Computed values

Cr3Si (space group Pm-3n), randomly placed Cr atoms on Si sites, 6.2 per 100 lattice sites, or 25% of the Si sites
functional: PBEsol
d_min(Si–Si): 3.85 Å
smallest separation between any silicon atom and its nearest chromium neighbour: 2.48 Å
d_min(Cr–Cr): 2.21 Å

GaN (wurtzite), B content 16.7% of cation sites, (0001) film at +2% biaxial strain, one quasi-random Ga40B8N48 cell, single domain
functional: r²SCAN+rVV10
clamped-ion piezoelectric coefficient e33: -0.79 C m⁻²
piezoelectric tensor component e33, internal-displacement contribution: 1.74 C m⁻²
clamped-ion elastic constant C33: 495 GPa